1. cobalt digermanide (CoGe2) (No. 136), biaxial ε∥ = +1%, (001) plane: DFT (LDA) N(E) within ~0.2 eV of EF 0.520 states/eV per atom
2. ordered Ca4Mg2.5Zn0.5 (No. 65), P = 4 GPa: SG4 N(E) within ~0.4 eV of EF 0.786 states/eV per atom